CdZnCo2F8 (space group Cmmm, No. 65), absolute temperature 300 K
functional: r2SCAN+U
lattice contribution to the thermal conductivity along a within one grain of size 100 nm: 2.9 W/mK
intragrain lattice thermal conductivity along b for a grain size of 100 nm: 3.2 W/mK
c-axis κ_ph within one 100 nm crystallite: 4.3 W/mK

Sr2SnSe3F2 (space group Pnma, No. 62), absolute temperature 300 K
functional: r2SCAN
lattice contribution to the thermal conductivity along a within one grain of size 100 nm: 1.0 W/mK
intragrain lattice thermal conductivity along b for a grain size of 100 nm: 0.68 W/mK
c-axis κ_ph within one 100 nm crystallite: 0.82 W/mK

ZnMn2O4 (space group I41/amd, No. 141), absolute temperature 300 K
functional: r2SCAN+U
lattice contribution to the thermal conductivity along a within one grain of size 100 nm: 12 W/mK
intragrain lattice thermal conductivity along b for a grain size of 100 nm: 12 W/mK
c-axis κ_ph within one 100 nm crystallite: 5.5 W/mK

Cu11V6O26 (space group P-1), at 600 K
functional: r2SCAN
lattice contribution to the thermal conductivity along a within one grain of size 100 nm: 1.2 W/mK
intragrain lattice thermal conductivity along b for a grain size of 100 nm: 1.1 W/mK
c-axis κ_ph within one 100 nm crystallite: 1.7 W/mK

CoMn2SiO4 (space group Cm, No. 8), absolute temperature 300 K
functional: r2SCAN+U
lattice contribution to the thermal conductivity along a within one grain of size 100 nm: 2.7 W/mK
intragrain lattice thermal conductivity along b for a grain size of 100 nm: 2.9 W/mK
c-axis κ_ph within one 100 nm crystallite: 2.1 W/mK

La2O2Se (space group P-3m1, No. 164), absolute temperature 600 K
functional: r2SCAN
lattice contribution to the thermal conductivity along a within one grain of size 100 nm: 3.8 W/mK
intragrain lattice thermal conductivity along b for a grain size of 100 nm: 3.8 W/mK
c-axis κ_ph within one 100 nm crystallite: 2.9 W/mK

Ba4Fe2S4I5 (space group I4/m, No. 87), absolute temperature 300 K
functional: r2SCAN+rVV10
lattice contribution to the thermal conductivity along a within one grain of size 100 nm: 0.68 W/mK
intragrain lattice thermal conductivity along b for a grain size of 100 nm: 0.68 W/mK
c-axis κ_ph within one 100 nm crystallite: 1.1 W/mK

Sr3Te2S (space group P-3m1), at 600 K
functional: r2SCAN+rVV10
lattice contribution to the thermal conductivity along a within one grain of size 100 nm: 1.5 W/mK
intragrain lattice thermal conductivity along b for a grain size of 100 nm: 1.5 W/mK
c-axis κ_ph within one 100 nm crystallite: 1.7 W/mK

MnRhTeO6 (space group P-31c), at 600 K
functional: r2SCAN+U
remark: metallic, and in good metals electrons carry most of the heat; the lattice part leaves out scattering by electrons, so may be too high
lattice contribution to the thermal conductivity along a within one grain of size 100 nm: 4.6 W/mK
intragrain lattice thermal conductivity along b for a grain size of 100 nm: 4.6 W/mK
c-axis κ_ph within one 100 nm crystallite: 2.2 W/mK

BaSrGaGeN (space group P21/m, No. 11), absolute temperature 600 K
functional: r2SCAN+rVV10
lattice contribution to the thermal conductivity along a within one grain of size 100 nm: 0.95 W/mK
intragrain lattice thermal conductivity along b for a grain size of 100 nm: 1.9 W/mK
c-axis κ_ph within one 100 nm crystallite: 0.84 W/mK

CaMgGe (space group Pnma, No. 62), absolute temperature 300 K
functional: r2SCAN
lattice contribution to the thermal conductivity along a within one grain of size 100 nm: 3.3 W/mK
intragrain lattice thermal conductivity along b for a grain size of 100 nm: 3.6 W/mK
c-axis κ_ph within one 100 nm crystallite: 3.2 W/mK

CuCo3(PO4)4 (space group Pm, No. 6), absolute temperature 600 K
functional: r2SCAN+U
lattice contribution to the thermal conductivity along a within one grain of size 100 nm: 1.2 W/mK
intragrain lattice thermal conductivity along b for a grain size of 100 nm: 2.4 W/mK
c-axis κ_ph within one 100 nm crystallite: 1.6 W/mK

Ba2Sr2Y2Cu6O13 (space group Fmm2), at 300 K
functional: r2SCAN
lattice contribution to the thermal conductivity along a within one grain of size 100 nm: 2.4 W/mK
intragrain lattice thermal conductivity along b for a grain size of 100 nm: 2.3 W/mK
c-axis κ_ph within one 100 nm crystallite: 0.90 W/mK

chalcopyrite-type NaPN2, absolute temperature 300 K
functional: r2SCAN
lattice contribution to the thermal conductivity along a within one grain of size 100 nm: 11 W/mK
intragrain lattice thermal conductivity along b for a grain size of 100 nm: 11 W/mK
c-axis κ_ph within one 100 nm crystallite: 8.3 W/mK

SmCrO3 (space group Pnma), at 300 K
functional: r2SCAN+U
lattice contribution to the thermal conductivity along a within one grain of size 100 nm: 4.8 W/mK
intragrain lattice thermal conductivity along b for a grain size of 100 nm: 5.1 W/mK
c-axis κ_ph within one 100 nm crystallite: 4.8 W/mK

Ce3BeCrS7 (space group P63), at 600 K
functional: r2SCAN
lattice contribution to the thermal conductivity along a within one grain of size 100 nm: 0.82 W/mK
intragrain lattice thermal conductivity along b for a grain size of 100 nm: 0.82 W/mK
c-axis κ_ph within one 100 nm crystallite: 1.5 W/mK